Simulation summary

DFT-PBEsol run on ordered CuHg₂AlTe₀.₅Se₃.₅ (space group Pm) finished: mixing enthalpy with respect to Pmn21 CuHg₂AlTe₄ and Pmn21 CuHg₂AlSe₄ = 7.815 meV atom⁻¹